First-principles data

A Te dopant on a S site (Te<sub>S</sub>) (site 1 of 4) in Li<sub>2</sub>CoGeS<sub>4</sub> (space group #7) (site fraction 1/16) was studied in LDA (remark: doubtful: it includes the strain energy of another functional's geometry), where its substitution energy equals 1.37 eV.